First-principles data

When Ni₂(PO₄)Cl (I4₁/amd, tetragonal) is calculated with r²SCAN+U, the net magnetization is 0.00 Bohr magnetons per atom.
We ran PBE on KCeZn4Ge4 (Cmmm) and found that its average volume per atom is 20.4 A^3/atom.
We ran vdW-DF-cx on NaGeBr₃ (R3̄, rhombohedral) and found that its net magnetization is 0.00 Bohr magnetons per atom.
When KCuZnAs₄ (I4̄m2, tetragonal) is calculated with r²SCAN, the net magnetization is 0.00 Bohr magnetons per atom.
When Ba2SbBr (Fm-3m) is calculated with HSEsol, the average volume per atom is 34.9 A^3/atom.
We ran r²SCAN on GdPa₄N₅ (P4/nmm, tetragonal) and found that its incompressibility is 218 GPa.
When RbMn2FeS4 (P2) is calculated with r²SCAN, the E_form is -1.04 eV/atom.
When NaYSe₂ (R3̄m, rhombohedral) is calculated with HSE06, the net magnetization is 0.00 Bohr magnetons per atom.
When TlCo₃TeO₈ (R3̄m, rhombohedral) is calculated with r²SCAN+rVV10, the net magnetization is 0.00 Bohr magnetons per atom.
When TlV₄O₁₀ (C2/m, monoclinic) is calculated with r²SCAN, the E_form is -2.40 eV/atom.
When Ni3S2 (R32) is measured, the cohesive energy is 4.3 eV per atom. When Ni3S2 (heazlewoodite, R32) is measured, the density is 5.82 g/cm³. When Ni3S2 (Cmcm) is calculated with r²SCAN, the crystal density is 6.57 g/cm³, the E_compound − E_competing phases is 137 meV atom⁻¹, the cohesive energy is 4.27 eV/atom and the DOS at the Fermi level is 0.50 per eV per atom.
We ran r²SCAN on V₃O₇ (P6₃/m, hexagonal) and found that its average volume per atom is 15.4 A^3/atom.
When Ta2MnSi6 (C222) is calculated with PBE, the net magnetization is 0.10 Bohr magnetons per atom.
When YRhGe (Pnma) (compare: elements) is calculated with PBE, the DFT-PBE atomic volume is 18.96 A^3/atom and the GGA-PBE formation energy E_form is -0.986 eV/atom.
When CuMnSeI (I2₁2₁2₁, orthorhombic) is calculated with HSE06, the calculated minimum vertical gap between the valence and conduction bands is 2.56 eV and the crystal density is 4.92 g/cm³.
We ran r²SCAN on Fe₃GeN₄ (Pmn2₁, orthorhombic) and found that its crystal density is 5.46 g/cm³ and its cohesive energy is 4.74 eV/atom.